DFT results

Formula & Case & Functional & Distance between the central Si and the leaving Ge [Å] & Magnitude of the imaginary vibrational frequency [cm-1] \\
\hline
third transition state in the aqueous oxidation of the Si-Ge bond of Si(SiH3)2(OH)-GeH3 (a cluster model of SiGe) by H2O2 & 3 further explicit waters, etchant at 1 mol/L, multistep oxidation; at this point: Ge-O forms, Si-Ge breaks, O-O breaks and 2 H transfers & B3LYP-D4/C-PCM & 2.545 & 280 \\